With LDA, we obtain for CaSrNCl (space group R3m) (+3.6% biaxial strain in the (0001) plane) a theoretical band gap of 1.9 eV.